First-principles data

Compound & Symmetry & Theory & Result \\
\hline
monoclinic Ca2CrNbO6 & P2_1/c & r2SCAN+U, quasi-harmonic to first order & mean linear thermal expansion at 300 K by r2SCAN+U 8.0 10⁻⁶/K; mean linear thermal expansion from 300 to 1000 K by r2SCAN+U 9.4 10⁻⁶/K; mean Grüneisen parameter at 300 K by r2SCAN+U 1.54; thermal pressure coefficient at 300 K by r2SCAN+U 4.26 MPa/K \\
monoclinic Y4Cr2NbSbO14 & C2 & r2SCAN+U, quasi-harmonic to first order & mean linear thermal expansion at 300 K by r2SCAN+U 8.3 10⁻⁶/K; mean linear thermal expansion from 300 to 1000 K by r2SCAN+U 9.6 10⁻⁶/K; mean Grüneisen parameter at 300 K by r2SCAN+U 1.73; thermal pressure coefficient at 300 K by r2SCAN+U 4.52 MPa/K \\
orthorhombic Ac2Cu2O5 & Pbam & r2SCAN+U, quasi-harmonic to first order & mean linear thermal expansion at 300 K by r2SCAN+U 12.7 10⁻⁶/K; mean linear thermal expansion from 300 to 1000 K by r2SCAN+U 13.8 10⁻⁶/K; mean Grüneisen parameter at 300 K by r2SCAN+U 1.93; thermal pressure coefficient at 300 K by r2SCAN+U 5.07 MPa/K \\
triclinic La5Mo4O16 & P1 & r2SCAN+U, quasi-harmonic to first order & mean linear thermal expansion at 300 K by r2SCAN+U 8.2 10⁻⁶/K; mean linear thermal expansion from 300 to 1000 K by r2SCAN+U 9.2 10⁻⁶/K; mean Grüneisen parameter at 300 K by r2SCAN+U 1.30; thermal pressure coefficient at 300 K by r2SCAN+U 3.21 MPa/K \\
hexagonal CuRhO2 & P6_3/mmc & r2SCAN+U, quasi-harmonic to first order & mean linear thermal expansion at 300 K by r2SCAN+U 4.0 10⁻⁶/K; mean linear thermal expansion from 300 to 1000 K by r2SCAN+U 5.4 10⁻⁶/K; mean Grüneisen parameter at 300 K by r2SCAN+U 0.76; thermal pressure coefficient at 300 K by r2SCAN+U 2.01 MPa/K; thermal expansion along a at 300 K by r2SCAN+U 4.3 10⁻⁶/K; thermal expansion along b at 300 K by r2SCAN+U 4.3 10⁻⁶/K \\
tetragonal Tm2Mo2O7 & I4_1/a & r2SCAN+U, quasi-harmonic to first order & mean linear thermal expansion at 300 K by r2SCAN+U 11.9 10⁻⁶/K; mean linear thermal expansion from 300 to 1000 K by r2SCAN+U 13.0 10⁻⁶/K; mean Grüneisen parameter at 300 K by r2SCAN+U 2.64; thermal pressure coefficient at 300 K by r2SCAN+U 7.06 MPa/K \\
AlTiSbO6 & P42nm & r2SCAN+U, quasi-harmonic to first order & mean linear thermal expansion at 300 K by r2SCAN+U 4.9 10⁻⁶/K; mean linear thermal expansion from 300 to 1000 K by r2SCAN+U 6.5 10⁻⁶/K; mean Grüneisen parameter at 300 K by r2SCAN+U 1.13; thermal pressure coefficient at 300 K by r2SCAN+U 3.17 MPa/K \\
monoclinic Mg9Fe3Al8Si12O48 & C2 & r2SCAN+U, quasi-harmonic to first order & mean linear thermal expansion at 300 K by r2SCAN+U 9.6 10⁻⁶/K; mean linear thermal expansion from 300 to 1000 K by r2SCAN+U 11.3 10⁻⁶/K; mean Grüneisen parameter at 300 K by r2SCAN+U 1.71; thermal pressure coefficient at 300 K by r2SCAN+U 4.93 MPa/K \\